Computed values

ε-gallium(II) selenide, two-dimensional crystal, layer number N = 1 by PBE+D3(BJ) → hole eff. mass (directional harmonic avg.) 3.019 m_e
monoclinic Ti$_{3}$CrN$_{4}$ (010) in #12, slab thickness = 7.4 Å by optB88-vdW (remark: doubtful: it includes the strain energy of another functional's geometry) → E$_{surf}$ 2.91 J/m2
rhombohedral ordered Sn$_{0.5}$Ge$_{0.25}$Si$_{0.25}$ (11$\bar{2}$0) in #160, hydrogen-terminated film, 6.5 Å thick by DFT-PBEsol → E$_{vac}$ − E$_{CBM}$ 3.64 eV
monoclinic Ti$_{2}$Mo$_{5}$ (001) in #12, slab thickness = 13.9 Å by DFT-PBEsol → E$_{surf}$ 3.38 J/m2